DFT results

crystal  system  functional  remark  co-adsorption energy of both molecules before reaction (negative if bound) [eV]  reaction energy (from the separated reactants to the separated products, at the best site found) [eV]
amorphous SiO₂ with 4.1 × 10¹⁴ Si-CH₃ groups/cm²  etch step (*O)2Si(CH3)2 + HF(g) + HF(g) → (*O)2SiF(CH3) + CH4(g) + HF(g) (HF replacing CH3, with a second HF as the proton's relay), attack on the 1.85 Å bond of the Si with pre-reaction bonds to O (1.64, 1.65 Å) and C (1.84, 1.85 Å), in a cell of 1.45 nm²  rev-vdW-DF2//r2SCAN+rVV10  not checked against measurements; one patch of a glass that a learned potential made; one site of one small amorphous model  -0.88  -2.22